Calculations on orthorhombic Cs12Ag5CuSnTa5Te20Se4 (space group F222) with r2SCAN+rVV10 yield a compression modulus of 16 GPa.
With r2SCAN+rVV10, we obtain for CaB2 (space group P6/mmm) a compression modulus of 126 GPa.